1. Ta2YScO8 in No. 3: DFT (r2SCAN) ρ 7.094 g cm⁻³, average distance from each atom to its closest neighbor 1.963 Å, lattice parameter a 4.968 Å, lattice parameter b 5.672 Å, lattice parameter c 5.190 Å, conventional-cell β 93.30 deg
2. ZnNiTe in No. 129: DFT (r2SCAN) ρ 8.020 g cm⁻³, average distance from each atom to its closest neighbor 2.580 Å, lattice parameter a 4.252 Å, lattice parameter c 5.764 Å, average distance from the Zn site to its 10 nearest neighbors 2.798 Å
3. BTe in No. 42: r2SCAN+D3(BJ) ρ 5.454 g cm⁻³, average distance from each atom to its closest neighbor 2.003 Å, lattice parameter a 3.547 Å, lattice parameter c 6.128 Å, average distance from the Te site to its 3 nearest neighbors 2.299 Å
4. ZnRuBa2N in No. 123: DFT (PBEsol) ρ 6.263 g cm⁻³, average distance from each atom to its closest neighbor 2.566 Å, lattice parameter a 5.646 Å, lattice parameter c 3.786 Å, average distance from the Ru site to its 2 nearest neighbors 1.893 Å
5. BaAlCu2 in R3m: DFT (r2SCAN) ρ 5.201 g cm⁻³, average distance from each atom to its closest neighbor 2.685 Å, lattice parameter a 4.268 Å, lattice parameter c 17.70 Å, average distance from the Al site to its 6 nearest neighbors 2.528 Å
6. AlCu4Y in No. 216: DFT (r2SCAN) ρ 6.977 g cm⁻³, average distance from each atom to its closest neighbor 2.628 Å, lattice parameter a 7.063 Å, average distance from the Y site to its 16 nearest neighbors 2.962 Å
7. Si2Te3S in No. 5: DFT (r2SCAN) ρ 4.118 g cm⁻³, average distance from each atom to its closest neighbor 2.341 Å, lattice parameter a 11.20 Å, lattice parameter b 6.415 Å, lattice parameter c 6.164 Å, conventional-cell β 120.9 deg
8. AcLi2BSe3S in No. 8: DFT (r2SCAN) ρ 5.110 g cm⁻³, average distance from each atom to its closest neighbor 2.274 Å, lattice parameter a 7.739 Å, lattice parameter b 9.452 Å, lattice parameter c 5.987 Å, conventional-cell β 129.4 deg
9. SnHfS4 in No. 164: r2SCAN+D3(BJ) ρ 5.217 g cm⁻³, average distance from each atom to its closest neighbor 2.551 Å, lattice parameter a 3.639 Å, lattice parameter c 11.81 Å, average distance from the Sn site to its 6 nearest neighbors 2.563 Å
10. half-Heusler PbPtHf: DFT (r2SCAN) ρ 14.52 g cm⁻³, average distance from each atom to its closest neighbor 2.783 Å, lattice parameter a 6.428 Å, average distance from the Pt site to its 8 nearest neighbors 2.783 Å
11. InBi3Ta4O16 in P1: DFT (r2SCAN) ρ 9.056 g cm⁻³, average distance from each atom to its closest neighbor 1.991 Å, lattice parameter a 5.473 Å, lattice parameter b 7.650 Å, lattice parameter c 7.704 Å, average nearest-neighbor distance around Bi (CN = 7) 2.449 Å
12. fcc copper, uniaxial strain ∥ [001]: -2%: DFT (r2SCAN) ρ 9.249 g cm⁻³, average distance from each atom to its closest neighbor 2.515 Å, shortest Cu–neighbor distance in the first coordination shell 2.515 Å, longest center-to-vertex distance in the Cu coordination polyhedron 2.552 Å, average transverse strain 0.920 %; vs expt.: unstrained Cu (fcc, Fm-3m): density 8.9 g/cm³
13. CsMgBr3 in P63/mmc: hybrid DFT (HSE06) ρ 3.856 g cm⁻³, average distance from each atom to its closest neighbor 2.914 Å, lattice parameter a 7.761 Å, lattice parameter c 6.554 Å, average distance from the Br site to its 2 nearest neighbors 2.672 Å
14. InGaTlSb3 in Cc: DFT (r2SCAN) ρ 6.199 g cm⁻³, average distance from each atom to its closest neighbor 2.729 Å, lattice parameter a 7.920 Å, lattice parameter b 13.69 Å, lattice parameter c 7.921 Å, conventional-cell β 109.8 deg
15. Ni5Au in P4/mmm: DFT (r2SCAN) ρ 11.50 g cm⁻³, average distance from each atom to its closest neighbor 2.461 Å, lattice parameter a 2.610 Å, lattice parameter c 10.39 Å, average distance from the Au site to its 12 nearest neighbors 2.688 Å
16. V10ZrHf in No. 12: DFT (r2SCAN) ρ 7.286 g cm⁻³, average distance from each atom to its closest neighbor 2.519 Å, lattice parameter a 8.987 Å, lattice parameter b 6.167 Å, lattice parameter c 6.792 Å, conventional-cell β 109.4 deg
17. Cu3Ni in No. 123: DFT (r2SCAN) ρ 9.296 g cm⁻³, average distance from each atom to its closest neighbor 2.488 Å, lattice parameter a 2.510 Å, lattice parameter c 7.068 Å, min. NN distance for Ni 2.481 Å
18. Al8P7As in No. 156: DFT (r2SCAN) ρ 2.528 g cm⁻³, average distance from each atom to its closest neighbor 2.379 Å, lattice parameter a 3.884 Å, lattice parameter c 25.53 Å, average distance from the Al site to its 4 nearest neighbors 2.383 Å
19. GaPSSe3 in No. 1: DFT (r2SCAN) ρ 3.972 g cm⁻³, average distance from each atom to its closest neighbor 2.177 Å, lattice parameter a 5.759 Å, lattice parameter b 5.852 Å, lattice parameter c 6.108 Å, average distance from the Ga site to its 4 nearest neighbors 2.398 Å
20. Sn7Si in No. 160: DFT (r2SCAN) ρ 5.357 g cm⁻³, average distance from each atom to its closest neighbor 2.749 Å, lattice parameter a 4.547 Å, lattice parameter c 44.61 Å, average distance from the Sn site to its 4 nearest neighbors 2.799 Å
21. Pb2Au2ScCa in No. 164: DFT (r2SCAN) ρ 10.15 g cm⁻³, average distance from each atom to its closest neighbor 2.920 Å, lattice parameter a 4.689 Å, lattice parameter c 7.679 Å, average distance from the Au site to its 7 nearest neighbors 2.934 Å
22. cadmium(II) selenide (CdSe) in No. 225, (001) biaxial strain, ε = +2%: DFT (r2SCAN) ρ 6.745 g cm⁻³, average distance from each atom to its closest neighbor 2.802 Å, shortest Se–neighbor distance in the first coordination shell 2.802 Å, longest center-to-vertex distance in the Se coordination polyhedron 2.900 Å, lattice strain perpendicular to the (001) planes -1.434 %; vs expt.: unstrained CdSe (P63mc): density 5.66 g/cm³
23. Al6Ti3Zr2Hf in No. 12: DFT (r2SCAN) ρ 5.247 g cm⁻³, average distance from each atom to its closest neighbor 2.897 Å, lattice parameter a 10.14 Å, lattice parameter b 5.816 Å, lattice parameter c 7.149 Å, conventional-cell β 90.55 deg
24. TiRh7 in Fm-3m, +3% biaxial strain in the (001) plane: DFT (r2SCAN) ρ 11.20 g cm⁻³, average distance from each atom to its closest neighbor 2.697 Å, shortest Rh–neighbor distance in the first coordination shell 2.697 Å, longest center-to-vertex distance in the Rh coordination polyhedron 2.774 Å, lattice strain perpendicular to the (001) planes -2.765 %
25. ZnCoEr in No. 74: DFT (PBEsol) ρ 10.26 g cm⁻³, average distance from each atom to its closest neighbor 2.632 Å, lattice parameter a 5.210 Å, lattice parameter b 5.216 Å, lattice parameter c 6.943 Å, average distance from the Er site to its 16 nearest neighbors 3.033 Å
26. NbTa3As4S4 in No. 6: DFT (r2SCAN) ρ 8.208 g cm⁻³, average distance from each atom to its closest neighbor 2.489 Å, lattice parameter a 6.520 Å, lattice parameter b 4.974 Å, lattice parameter c 6.636 Å, conventional-cell β 90.20 deg
27. Li2Ga in Cmcm: DFT (PBEsol) ρ 3.094 g cm⁻³
28. aluminum orthoniobate (AlNbO4) in No. 119, input structure: Imm2: DFT (r2SCAN) ρ 4.457 g cm⁻³, average distance from each atom to its closest neighbor 1.925 Å, lattice parameter a 3.806 Å, lattice parameter c 9.460 Å, min. NN distance for Al 1.906 Å
29. cubic gallium mononitride, (110) biaxial strain, ε = +2.4%: DFT (r2SCAN) ρ 5.898 g cm⁻³, average distance from each atom to its closest neighbor 1.960 Å, shortest N–neighbor distance in the first coordination shell 1.960 Å, longest center-to-vertex distance in the N coordination polyhedron 1.983 Å, lattice strain perpendicular to the (110) planes -1.183 %; vs expt.: unstrained GaN (zincblende, F-43m): density 6.095 g/cm³
30. LuZrPSe in R3m: DFT (r2SCAN) ρ 7.572 g cm⁻³, average distance from each atom to its closest neighbor 2.665 Å, lattice parameter a 3.772 Å, lattice parameter c 20.08 Å, average distance from the Lu site to its 6 nearest neighbors 2.794 Å
31. ZrGe4SiN8 in No. 160: DFT (r2SCAN) ρ 5.973 g cm⁻³, average distance from each atom to its closest neighbor 1.893 Å, lattice parameter a 5.906 Å, lattice parameter c 14.41 Å, average distance from the Zr site to its 6 nearest neighbors 2.133 Å
32. In3AlS4Se2 in No. 8: DFT (r2SCAN) ρ 3.704 g cm⁻³, average distance from each atom to its closest neighbor 2.396 Å, lattice parameter a 12.87 Å, lattice parameter b 7.393 Å, lattice parameter c 7.170 Å, conventional-cell β 120.2 deg